Crystal & Symmetry & Method & Average volume per atom [Å^3/atom] \\
\hline
orthorhombic Rh$_{2}$IrIn$_{3}$ & #71 & r2SCAN & 16.6 \\
monoclinic Ba$_{4}$MnIr$_{4}$Cu & #10 & r2SCAN & 33.1 \\
orthorhombic CsV$_{7}$Cr$_{2}$Sn$_{7}$Sb$_{4}$ & #65 & r²SCAN+rVV10 & 23.2 \\
trigonal Cu$_{18}$MnIn$_{9}$Ga$_{7}$HfO$_{36}$ & #156 & r2SCAN & 12.5 \\